Computed values

trigonal YOF, Ir(Y) defect; G0W0@r²SCAN + r²SCAN relaxation energies (remark: spin-orbit coupling matters here, and is left out; less sure for a partly filled d or f shell; the carriers may be the host's own; a charge may not be stable; the host's gap may be too narrow; not converged with the cell's size; not checked against measurements); E(2+/3+) - E_VBM 1.00 eV